Calculated properties

According to ωB97M-V//ωB97X-D3(BJ), the gas-phase dissociation Si(NMe2)2(OEt)⁺ → Si(NMe2)(OEt) + NMe2⁺ (remark: not checked against measurements; a ground state's spin is unsure; the ion is taken intact, though it has a lower isomer) has an energy change on dissociation at 0 K of 5.45 eV.

At the ωB97M-V//ωB97X-D3(BJ) level, the gas-phase dissociation GeMe(NMe2)⁺ → GeMe + NMe2⁺ (remark: not checked against measurements; a ground state's spin is unsure; the ion is taken intact, though it has a lower isomer) shows an energy change on dissociation at 0 K of 4.20 eV.

At the ωB97M-V//ωB97X-D3(BJ) level, the gas-phase dissociation Ni(acac)⁻ → Ni⁻ + acac (acac: acetylacetonato) (remark: not checked against measurements) shows an energy change on dissociation at 0 K of 3.21 eV.

According to ωB97M-V//ωB97X-D3(BJ), the gas-phase dissociation ScCl2⁻ → ScCl + Cl⁻ (remark: not checked against measurements; a ground state's spin is unsure; spin-contaminated) has an energy change on dissociation at 0 K of 2.95 eV.

At the ωB97M-V//ωB97X-D3(BJ) level, the gas-phase dissociation CuCp(CNMe)⁺ → CuCp⁺ + CNMe (CNMe: methyl isocyanide) (remark: not checked against measurements) shows an energy change on dissociation at 0 K of 2.60 eV.

At the ωB97M-V//ωB97X-D3(BJ) level, the gas-phase dissociation ZnCl(NH2)⁺ → ZnCl + NH2⁺ (remark: not checked against measurements) shows an energy change on dissociation at 0 K of 5.21 eV.

According to ωB97M-V//ωB97X-D3(BJ), the breakup of free CF3COOH⁺ into the OH⁺ fragment ion and its neutral partner CF3CO (parent molecule: trifluoroacetic acid) (remark: not checked against measurements) has an energy change on dissociation at 0 K of 6.25 eV.

At the ωB97M-V//ωB97X-D3(BJ) level, the gas-phase dissociation NiCl2(py)⁻ → NiCl(py)⁻ + Cl (py: pyridine) (remark: not checked against measurements; spin-contaminated) shows an energy change on dissociation at 0 K of 4.31 eV.

At the ωB97M-V//ωB97X-D3(BJ) level, Cl⁺ formation from CuCl⁺ by Cu loss in the gas phase (remark: not checked against measurements) shows an energy change on dissociation at 0 K of 6.74 eV.

At the ωB97M-V//ωB97X-D3(BJ) level, Zn(CF3)2⁻(g) → Zn(CF3)(g) + CF3⁻(g) (remark: not checked against measurements) shows an energy change on dissociation at 0 K of 2.30 eV.

At the ωB97M-V//ωB97X-D3(BJ) level, the gas-phase dissociation In(iPr)3⁻ → In(iPr)2 + iPr⁻ (remark: not checked against measurements) shows an energy change on dissociation at 0 K of 3.04 eV.

According to ωB97M-V//ωB97X-D3(BJ), the H⁻ + SnH(C2H4) dissociation channel of the weakly bound gas-phase adduct SnH2(C2H4)⁻ (remark: not checked against measurements) has an energy change on dissociation at 0 K of 2.60 eV.